{"compound": "CsCl-type PdAl", "method": "HISS", "density of states within about 0.2 eV of the Fermi energy [states/eV per atom]": 0.244, "Fermi-surface average of v_F [10⁵ m/s]": 13.45}
{"compound": "Hf3TaBi2As2", "space_group": "P3m1", "system": "on the lattice of Hf3ZrBi2As2", "method": "DFT (PBEsol)", "density of states within about 0.2 eV of the Fermi energy [states/eV per atom]": 0.381, "shear modulus (VRH average) [GPa]": 51.80, "VRH-averaged elastic modulus E [GPa]": 133.6, "elastic modulus C11 [GPa]": 147.4, "elastic modulus C12 [GPa]": 78.47, "elastic modulus C13 [GPa]": 85.13}
{"compound": "PdCoO2 delafossite", "system": "+1.2% shear, axes [1-100] and [0001]", "method": "r2SCAN meta-GGA", "density of states within about 0.2 eV of the Fermi energy [states/eV per atom]": 0.133, "strain energy [meV/atom]": 0.286, "shear stress σ_s [GPa]": 0.733}
{"compound": "Hf3Fe", "space_group": "Cmcm", "method": "DFT-LDA", "density of states within about 0.2 eV of the Fermi energy [states/eV per atom]": 1.114}
{"compound": "Ti2TaAl3", "space_group": "Cmmm", "method": "vdW-DF3-opt2", "density of states within about 0.2 eV of the Fermi energy [states/eV per atom]": 0.667}
{"compound": "CoCuAl", "space_group": "I4mm", "system": "at 8 GPa", "method": "DFT-LDA", "density of states within about 0.2 eV of the Fermi energy [states/eV per atom]": 0.483, "Fermi-surface average of v_F [10⁵ m/s]": 3.828}
{"compound": "NiPd2Fe", "space_group": "P4/mmm", "system": "(001) plane strained biaxially by +1%", "method": "MVS", "density of states within about 0.2 eV of the Fermi energy [states/eV per atom]": 0.599, "Fermi-surface average of v_F [10⁵ m/s]": 3.549, "spin polarisation of the electronic states near the Fermi level [%]": -60.48, "highest spin magnetic moment among all atomic sites [μ_B]": 3.422}
{"compound": "Rb2CuNiCl6", "space_group": "P-3m1", "system": "(0001) plane strained biaxially by +1%", "method": "r2SCAN meta-GGA", "remark": "doubtful: the average over energy may be far from the value at the Fermi level itself, and can even change the other way", "density of states within about 0.2 eV of the Fermi energy [states/eV per atom]": 0.482}